| compound | case | method | remark | Zr-91 spin-dipolar hyperfine constant A_dip (A∥ = A_iso + 2A_dip) [MHz] |
|---|---|---|---|---|
| monoclinic ZrO2 | (Ti_Zr–C_O) defect complex, charge -1, spin 1/2, on the O site with 4 Zr at a mean 2.21 Å, about C1 symmetry, nucleus: Zr with 6 O at 2.04 to 2.32 Å and 1 C at 2.26 Å, 2.26 Å from the atom with the most spin | r²SCAN on HSE06 geometries | hardly checked against measurements for such a metal; this charge is never the stable one; the isotropic part lacks core polarization; in a test radical the isotropic part was over 25% off the all-electron value | -5.40 |